First-principles data

HISS run on manganese silicon telluride (space group P-31c), point defect V_Te (q = 0), 44-atom cell (remark: not the ground state) finished: computed widest gap near the Fermi level = 1.342 eV, computed gap between filled and empty levels = 1.342 eV, net spin moment of the cell = 60 μB, largest spin moment on one atom = 4.741 μB
mTASK run on NbRhPtPd (space group I-4m2) finished: density of states within about 0.4 eV of the Fermi level = 0.575 states/eV per atom